compound  space group  functional  result  expt.
Mn2FeCo2IrAl2  P-4m2  DFT-r2SCAN  formation energy per atom -0.4 eV per atom  -
Fe4IrZr  F-43m  DFT-r2SCAN  distance between nearest iron atoms 2.43 angstrom; dNN(Fe–Ir) 2.86 angstrom; dNN(Zr–Fe) 2.86 angstrom  -
N3Np2  Ia-3  DFT-HSE06  calculated single-spin-channel band gap 3.38 eV  -
C4NTi5  R-3m  DFT-r2SCAN  mean Bader basin volume V_Bader of Ti 7.7 Å³; mean Bader basin volume V_Bader of C 12.4 Å³; mean Bader basin volume V_Bader of N 11.8 Å³  -
BaNa2O7Pu2  I4/mmm  DFT-r2SCAN  valence-band separation Ev1 − Ev2 within the VBM spin channel 0.01 eV  -
AgAl3Y4  P4/mmm  DFT-r2SCAN  bare plasma frequency ωpl 2.86 eV; rms Fermi velocity ⟨v_F²⟩^(1/2) 3.68 ×10⁵ m/s; interconnect figure of merit ρλ 24.9 ×10⁻¹⁶ Ω m²; smallest intraband plasma frequency 2.50 eV; plasma frequency along the direction where it is highest 3.03 eV; electrical resistivity times electron mean free path (ρ·λ) for transport along the best axis 21.0 ×10⁻¹⁶ Ω m²  -
CaGa4IrRh2  R-3m  DFT-r2SCAN  Rh 4d electron count per atom (filled states) 8.4; occupied Rh 4d band center relative to the Fermi level -2.72 eV; Ir 5d electron count per atom (filled states) 8.1; occupied Ir 5d band center relative to the Fermi level -3.35 eV; Ga 4s electron count per atom (filled states) 1.1; occupied Ga 4s band center relative to the Fermi level -7.09 eV  -
wurtzite BeSe  P63mc  DFT-r2SCAN  ratio of bulk to shear moduli (K/G) 1.41; P-wave velocity VP 6.03 km/s; vt 3.64 km/s; mean sound velocity vm 4.02 km/s; Debye temperature TD 464 K; minimum lattice thermal conductivity 1.1 W m⁻¹ K⁻¹  -
Y2Au2GeSi  P-6m2  DFT-r2SCAN  orbital-resolved DOS at EF for Y 4d (eV⁻¹ per Y atom) 0.74; orbital-resolved DOS at EF for Au 5d (eV⁻¹ per Au atom) 0.045; orbital-resolved DOS at EF for Ge 4s (eV⁻¹ per Ge atom) 0.007; orbital-resolved DOS at EF for Ge 4p (eV⁻¹ per Ge atom) 0.15; orbital-resolved DOS at EF for Si 3p (eV⁻¹ per Si atom) 0.13  -
FeO8P2SrZn  P-1  DFT-HSE06  calculated band gap 3.8 eV  -
Ni2RhP  Cmcm  DFT-r2SCAN  bare plasma frequency ωpl 3.83 eV; rms Fermi velocity ⟨v_F²⟩^(1/2) 3.22 ×10⁵ m/s; interconnect figure of merit ρλ 11.3 ×10⁻¹⁶ Ω m²; smallest intraband plasma frequency 3.36 eV; plasma frequency along the direction where it is highest 4.27 eV; electrical resistivity times electron mean free path (ρ·λ) for transport along the best axis 9.53 ×10⁻¹⁶ Ω m²  -
NbRh5Pt6  Immm  DFT-r2SCAN  Nb 4d electron count per atom (filled states) 4.0; occupied Nb 4d band center relative to the Fermi level -3.67 eV; Rh 4d electron count per atom (filled states) 8.2; occupied Rh 4d band center relative to the Fermi level -2.66 eV; Pt 5d electron count per atom (filled states) 8.8; occupied Pt 5d band center relative to the Fermi level -3.90 eV  -
As3ClO12Pb5  P63/m  r2SCAN shifted to the HSE06 gap  long-wavelength limit of the optical refractive index n∞ 2.07; high-frequency dielectric constant 4.28; real part of the complex refractive index at 589 nm 2.13; Δn(λ → ∞) 0.012; birefringence at 589 nm 0.013; Abbe coefficient 26  refractive index 2.14 (mimetite, at 589 nm, mean of the principal indices), size of the birefringence 0.015 (mimetite, single crystal, at 589 nm)
YPt2Ge2  P4/nmm  DFT-r2SCAN  CIELAB lightness L* 74; CIELAB a* 9; CIELAB b* 8; chroma C* 12  -
K3TaSe4  Pnma  r2SCAN+rVV10 shifted to the HSE06 gap  absorption threshold for vertical transitions at α = 1 μm⁻¹ 3.28 eV; calculated excess of the optical onset over the energy gap 0.23 eV; absorption threshold for vertical transitions at α = 10 μm⁻¹ 3.40 eV; α at 589 nm (direct transitions only) 0.00 per μm; ideal solar cell efficiency for a 0.5 μm thick absorber with direct absorption only 2.4 %  -
PbPu2O6  C2/m  r2SCAN shifted to the HSE06 gap  refractive index (589 nm, 23° from c) 2.00; refractive index n along [010] at λ = 589 nm 2.09; n (λ = 589 nm, E at 59° to a) 2.39  -
Ga5O14TiY3  P321  r2SCAN + SOC  r2SCAN band gap with spin-orbit coupling 3.68 eV  -
NaBi2IrO6  P21/c  r2SCAN shifted to the HSE06 gap  calculated excess of the optical onset over the energy gap 0.12 eV; absorption threshold for vertical transitions at α = 10 μm⁻¹ 1.59 eV; α at 589 nm (direct transitions only) 32 per μm; ideal solar cell efficiency for a 0.5 μm thick absorber with direct absorption only 28.3 %  -
CuRhSb2Sr  P4/nmm  DFT-r2SCAN  compression modulus 82 GPa  -
Cd11Ce  Pm-3m  DFT-r2SCAN  formation energy per atom -0.2 eV per atom  -
Ge2In2La  P-3m1  DFT-r2SCAN  compression modulus 59 GPa  -
AuNdSb  P63/mmc  DFT-r2SCAN  dNN(Au–Sb) 2.81 angstrom; dNN(Nd–Au) 3.05 angstrom; dNN(Nd–Sb) 3.25 angstrom  -
CCsN3O6  P21/c  r2SCAN + SOC  spin splitting ΔEVB 0.00 meV; α (VB spin splitting) 0.00 eV Å; CB spin splitting 0.00 meV; CB spin-splitting coefficient α 0.00 eV Å  -
Ti2VCo3  P4/mmm  DFT-r2SCAN  CIELAB lightness L* 77; CIELAB a* 0.00; CIELAB b* -4; chroma C* 4  -